{"compound": "reaction Rh(acac)(cod)* → Rh(CH3C(O)CHC(CH2)O)(cod)* + H* on Rh(211) precovered with 1.1 acac per nm²", "system": "1.78 nm² cell, acac: acetylacetonate, cod: 1,5-cyclooctadiene", "method": "rev-vdW-DF2", "C–H distance in the transition state, breaking bond [Å]": 1.42, "magnitude of the TS imaginary frequency with the slab atoms held fixed [1/cm]": 777, "Q_ads^TS (Bader, net) [e]": -0.45, "zero-point energy correction to the forward activation energy [eV]": -0.14}
{"compound": "reaction Co(acac)2* → Co(CH3C(O)CHC(CH2)O)(acac)* + H* on Si-terminated CoSi2(111) precovered with 16.1 Si per nm²", "system": "1.49 nm² cell, acac: acetylacetonate", "method": "rev-vdW-DF2", "C–H distance in the transition state, breaking bond [Å]": 1.71, "magnitude of the TS imaginary frequency with the slab atoms held fixed [1/cm]": 669, "Q_ads^TS (Bader, net) [e]": -1.05, "zero-point energy correction to the forward activation energy [eV]": -0.12}
{"compound": "reaction IrCp(CO)2* → Ir(cyclo[CCHCHCHCH])(CO)2* + H* on Ir(111) precovered with 5.6 NH per nm²", "system": "surface cell area 1.61 nm²", "method": "rev-vdW-DF2", "remark": "the layer has a lower arrangement that the search missed; counts from the reactant's rearranged layer; the top may be too high, as its layer is in a higher form than the reactant's; the search may have missed a lower arrangement of the layer", "C–H distance in the transition state, breaking bond [Å]": 1.47, "magnitude of the TS imaginary frequency with the slab atoms held fixed [1/cm]": 670, "Q_ads^TS (Bader, net) [e]": -0.50, "zero-point energy correction to the forward activation energy [eV]": -0.17}
{"compound": "conversion of adsorbed OC(O)CHC(O)O and adsorbed oxygen into adsorbed OC(O)CC(O)O and adsorbed OH on Pt(111)", "method": "rev-vdW-DF2", "C–H distance in the transition state, breaking bond [Å]": 1.42, "H-O bond length in the transition state (forming bond) [Å]": 1.21, "magnitude of the TS imaginary frequency with the slab atoms held fixed [1/cm]": 1449, "Q_ads^TS (Bader, net) [e]": -1.49, "zero-point energy correction to the forward activation energy [eV]": -0.17}
{"compound": "the reaction Ni(EtCp)2* → Ni(cyclo[C(CHCH3)CHCHCHCH])(EtCp)* + H* on Al/Ni-terminated NiAl(110) precovered with 7.3 CH3 per nm²", "system": "1.64 nm² cell", "method": "rev-vdW-DF2", "C–H distance in the transition state, breaking bond [Å]": 1.72, "magnitude of the TS imaginary frequency with the slab atoms held fixed [1/cm]": 552, "Q_ads^TS (Bader, net) [e]": 0.07, "zero-point energy correction to the forward activation energy [eV]": -0.19}
{"compound": "the reaction Ru(C6H6)(tmm)* → Ru(CH2C(CH)CH2)(C6H6)* + H* on Ru(0001) precovered with 3.1 tmm per nm²", "system": "1.59 nm² cell, tmm: trimethylenemethane", "method": "rev-vdW-DF2", "C–H distance in the transition state, breaking bond [Å]": 1.68, "magnitude of the TS imaginary frequency with the slab atoms held fixed [1/cm]": 843, "Q_ads^TS (Bader, net) [e]": -0.21, "zero-point energy correction to the forward activation energy [eV]": -0.20}
{"compound": "CH3CH(CH2)NCHCH* → CH3CH(CH)NCHCH* + H* on the Ni/Si-terminated NiSi(010) surface (lattice parameters b < a < c)", "method": "rev-vdW-DF2", "C–H distance in the transition state, breaking bond [Å]": 1.65, "magnitude of the TS imaginary frequency with the slab atoms held fixed [1/cm]": 780, "Q_ads^TS (Bader, net) [e]": -2.13, "zero-point energy correction to the forward activation energy [eV]": -0.16}